TbPtSn (space group P-62m), (11-21) surface by r²SCAN => CH4 adsorption energy ΔE_ads in the molecular state from r2SCAN -0.26 eV
Fe2Ga5N7(100) surface (space group Imm2) by r²SCAN => CH4 adsorption energy ΔE_ads in the molecular state from r2SCAN -0.16 eV
In4Se3S (space group P63mc), (11-20) surface by r²SCAN => CH4 adsorption energy ΔE_ads in the molecular state from r2SCAN -0.16 eV
RhNbO4(100) surface (space group I4_1md) by r²SCAN => CH4 adsorption energy ΔE_ads in the molecular state from r2SCAN -0.56 eV
Bi3InTe6 (space group R3m), (11-20) surface by r²SCAN => CH4 adsorption energy ΔE_ads in the molecular state from r2SCAN -0.09 eV
Zn2TiON2 (space group P63mc), (10-10) surface by r²SCAN => CH4 adsorption energy ΔE_ads in the molecular state from r2SCAN -0.50 eV
CeNiIn2(021) surface (space group Cmcm) by r²SCAN => CH4 adsorption energy ΔE_ads in the molecular state from r2SCAN -0.23 eV
MgTiN2(010) surface (space group Pnma) by r²SCAN => CH4 adsorption energy ΔE_ads in the molecular state from r2SCAN -0.10 eV
HfNi6Pt4ZnAl8(1110) surface (space group I4/mmm) by r²SCAN => CH4 adsorption energy ΔE_ads in the molecular state from r2SCAN -0.30 eV
Sr2Ge(110) surface (space group Fm-3m) by r²SCAN => CH4 adsorption energy ΔE_ads in the molecular state from r2SCAN -0.15 eV
Rb4Mg4RhBi3 (space group C2/m), (001) surface by r²SCAN => CH4 adsorption energy ΔE_ads in the molecular state from r2SCAN -0.09 eV
LaBeGe (space group P63/mmc), (10-12) surface by r²SCAN => CH4 adsorption energy ΔE_ads in the molecular state from r2SCAN -0.19 eV
SrCaSi(001) surface (space group Pnma) by r²SCAN => CH4 adsorption energy ΔE_ads in the molecular state from r2SCAN -0.13 eV
NbGa2Al(112) surface (space group I-4m2) by r²SCAN => CH4 adsorption energy ΔE_ads in the molecular state from r2SCAN -0.16 eV
LaAlN2(112) surface (space group Pnma) by r²SCAN => CH4 adsorption energy ΔE_ads in the molecular state from r2SCAN -0.23 eV
LaIrIn (space group P-62m), (10-10) surface by r²SCAN => CH4 adsorption energy ΔE_ads in the molecular state from r2SCAN -0.16 eV
Ba2HfZrN4 (space group I-4), (100) surface by r²SCAN => CH4 adsorption energy ΔE_ads in the molecular state from r2SCAN -0.39 eV
Li3IrPd4Cd4In4 (space group P4/mmm), (001) surface by r²SCAN => CH4 adsorption energy ΔE_ads in the molecular state from r2SCAN -0.11 eV
HfNb3O6(10-11) surface (space group R-3) by r²SCAN => CH4 adsorption energy ΔE_ads in the molecular state from r2SCAN -0.36 eV
Ta6V13WS38(0001) surface (space group P-3) by r²SCAN => CH4 adsorption energy ΔE_ads in the molecular state from r2SCAN -0.12 eV
Pr3Ni3Sb4(110) surface (space group I-43d) by r²SCAN => CH4 adsorption energy ΔE_ads in the molecular state from r2SCAN -0.27 eV
La3AlTiS7(11-20) surface (space group P6_3) by r²SCAN => CH4 adsorption energy ΔE_ads in the molecular state from r2SCAN -0.29 eV
ThCu4Ag(311) surface (space group F-43m) by r²SCAN => CH4 adsorption energy ΔE_ads in the molecular state from r2SCAN -0.25 eV
YNi2(10-11) surface (space group P6/mmm) by r²SCAN => CH4 adsorption energy ΔE_ads in the molecular state from r2SCAN -0.19 eV